Cd5ZnS3Se3 (R3), neutral Cd vacancy (site 1 of 3), 24-atom cell by WC (remark: doubtful: the moment doesn't fit the electron count, so bands are partly filled on this k-mesh) => theoretical largest gap near EF 0.634 eV, theoretical ε(lowest unoccupied) − ε(highest occupied) 0.000 eV